{"formula": "PtCu3", "sg": "Pmm2", "xc": "optB88-vdW", "density of electronic states g(E) within roughly 0.2 eV on either side of the Fermi level [states/eV per atom]": 0.342, "mean magnitude of the group velocity on the Fermi surface [10⁵ m/s]": 6.395}